Simulation summary

[r2SCAN+rVV10] alpha-cristobalite SiO2 (101) surface carrying 4.9 × 10¹⁴ single silanols/cm², band of the Si-O stretch of OH bonded to Si (mixed with the motion of the slab's own bonds; the lower in wavenumber of 2 such; one mode per cell) at the reacting site after the step O-SiMe3* + AlMe2(OiPr) → O-AlMe(OiPr)* + SiMe4 (earlier: SiMe3(NMe2) binds at O-H and loses NMe2 as HNMe2), A_cell = 1.6 nm² (remark: not checked against measurements; the product may have lower forms): infrared band strength per cell for out-of-plane polarisation = 62 km/mol